Calculated properties

Formula; System; Functional; Shortest Cl-Ir distance from the solute [Å]; Bader charge of the Cl solute [e]; Voronoi volume of the Cl solute [Å³]
Ir (fcc) sigma-9 (114)[1-10] symmetric tilt boundary containing Cl; most energetically favourable site, 1 impurity atom per 1.25 nm²; r2SCAN; 2.38; -0.33; 17.1